Simulation summary

TiPdAl (P63/mmc), +2% biaxial strain in the (0001) plane; r2SCAN meta-GGA; volume: 15.5 Å³/atom